{"compound": "Zn₂Hg₂S₃Se", "space_group": "R3m", "method": "Stillinger-Weber (force field)", "minimum optical phonon frequency ω_min at the Γ point (imaginary modes negative) [cm⁻¹]": 40.21}
{"compound": "CdCl2-type NiCl₂", "space_group": "R3̄m", "method": "vdW-DF-C09", "remark": "without LO-TO splitting", "highest-frequency Γ mode without LO–TO splitting [cm⁻¹]": 275}